crystal  case  theory  remark  valence band maximum below the vacuum level [eV]
Mg1 O1  two-dimensional structure  DFT-PBE  -  4.92
Mo1 O2  two-dimensional structure, +2% biaxial strain in its plane  DFT-PBE  -  6.49
W3S5Te  sheet, +1.5% biaxial strain in its plane  DFT-HSE06  doubtful  5.50
Mo1 Se2  two-dimensional structure  PW91  -  5.31
Ga1 In5 Se2 Te4  two-dimensional structure, +1% biaxial strain in its plane  DFT-PBEsol  -  5.49
MoS2  sheet  DFT-PBEsol  -  5.94
Bi1 I6 Sb1  two-dimensional structure, -0.8% biaxial strain in its plane  WC  -  6.15
WSSe  sheet  DFT-HSE06  doubtful  5.60
MoSSe  sheet, +1.5% uniaxial strain in its plane, at right angles to a shortest lattice vector, other dimensions held  DFT-PBE  doubtful  5.95
Ca1 Cl6 Mg2  two-dimensional structure  DFT-r2SCAN  -  8.61
W2Se3Te  sheet, +0.75% uniaxial strain in its plane, at right angles to a shortest lattice vector  PBE0@PBE  doubtful  5.73
ordered W0.5Mo0.5S2  two-dimensional structure, +6% uniaxial strain in its plane, at right angles to a shortest lattice vector  DFT-PBEsol  -  5.76
As1 B1  two-dimensional structure  DFT-PBEsol  -  4.97
ordered W0.5Mo0.5Se2  two-dimensional structure, +2.25% uniaxial strain in its plane, at right angles to a shortest lattice vector, other dimensions held  HSEsol  -  5.76
Bi2 S3  two-dimensional structure, on the lattice of Bi2Se3  DFT-r2SCAN  -  6.77
Ge1 Sb2 Se4  two-dimensional structure, -2% uniaxial strain in its plane, at right angles to a shortest lattice vector  RPBE  doubtful  4.66
Bi1 Sb3 Se2 Te4  two-dimensional structure, +1.6% uniaxial strain in its plane, at right angles to a shortest lattice vector, other dimensions held  DFT-HSE06  -  5.29
ordered Hf0.5Ti0.5S3  two-dimensional structure, +1% biaxial strain in its plane  DFT-PBEsol  doubtful  5.81
Hf1 Se2  two-dimensional structure  DFT-PBEsol  -  5.47
In6 S1 Se5  two-dimensional structure  PBE+D3(BJ)  doubtful  5.80
S2 Se4 Zr3  two-dimensional structure, on the lattice of Sn3S2Se4  DFT (LDA)  -  5.95
ordered CdSe0.5S0.5  two-dimensional structure  DFT (LDA)  -  5.22
ordered W0.5Mo0.5O3  two-dimensional structure  revTPSS  doubtful  8.20
Ge2PBr  sheet, +1.2% uniaxial strain along a shortest lattice vector  HSE06@PBE  -  5.78
O1 Zn1  two-dimensional structure  HSE03  -  5.08
Mg2 S1 Se6 Si1  two-dimensional structure, +1.5% biaxial strain in its plane  DFT-r2SCAN  doubtful: the cells may differ in a second way, such as a distortion that only some of them made, so their differences needn't come from the stated change  6.34
Pt3 S2 Se3 Te1  two-dimensional structure, +1% biaxial strain in its plane  PBE0@PBE  -  6.50
O1 Pb1  two-dimensional structure  rSCAN  -  4.80
Ge1 S1  two-dimensional structure  DFT-PBEsol  -  4.54
S2 W1  two-dimensional structure, -2% biaxial strain in its plane  DFT-r2SCAN  -  5.86
Hf1 O2  two-dimensional structure  DFT-PBEsol  -  7.96
Hf1 S5 Se1 Sn2  two-dimensional structure, -1.2% biaxial strain in its plane  PBE0@PBE  -  6.91